{"compound": "K2Tl3GaI6", "space_group": "C2/m, No. 12", "method": "r2SCAN+rVV10", "mean atomic volume [Å3/atom]": 41.1}